Formula; Symmetry; System; Theory; Remark; Result
WO2; -; 2D sheet; PBE; -; "harmonic average of the effective mass of holes over crystal directions 0.786 m0; in-plane ⟨Y2D⟩ 239.4 N/m"
ordered W0.5Mo0.5O3; No. 4; -1.5% [010] uniaxial strain; PW91; -; harmonic average of the effective mass of holes over crystal directions 1.712 m0
PbMgSSe; No. 187; -; rev-vdW-DF2; -; harmonic average of the effective mass of holes over crystal directions 0.566 m0
HfZrP2Cl2; -; 2D sheet; PBE; doubtful: the result may have an error that comes from the set-up or the analysis; harmonic average of the effective mass of holes over crystal directions 8.203 m0